1. Pd2Te (Cmc21, #36), spin-orbit: if heavy: derived from Eliashberg theory (on r²SCAN's linear response, with PBEsol's spin-orbit correction) Jd (clean limit) 14.7 MA/cm²